DFT results

bismuth disulfide (C2/m, no. 12) was studied in r2SCAN+rVV10, where its energy of a vacancy of S in a face equals 0.30 eV. Within DFT (r2SCAN), GaSm3S6 (Cmc2_1, no. 36) is found to have a formation energy of -2.0 eV per atom. Within the study of adsorption in BEEF-vdW (on RPBE's structures), the (110) surface of B2 AuZn (Pm-3m) is found to have a spread of the adsorption energy of OH over BEEF-vdW's ensemble of 0.39 eV, a spread of the adsorption energy of Cl over BEEF-vdW's ensemble of 0.28 eV and a spread of the adsorption energy of Cl less that of OH over BEEF-vdW's ensemble of 0.15 eV. Within DFT (r2SCAN), Th3CoTe2 (Cmcm, no. 63) is found to have a volume of 27 Å³ per atom.